DFT results

We ran BSE on r2SCAN on the lithium tin fluoride LiSnF3 (P21/c) and found that its F K-edge linear dichroism is 2.28 Mb and its E_CBM − E_peak for the first F K-edge XANES peak (BSE) is 2.1 eV.